DD-RSH-CAM run on cubic perovskite STO, vanadium-for-Sr substitution finished: r_min(V–O), charge state q = 0 = 2.04 Å, off-center displacement of V (charge state 0) = 0.88 Å, r_min(V–O), charge state q = -1 = 2.04 Å, off-center displacement of V (charge state -1) = 0.89 Å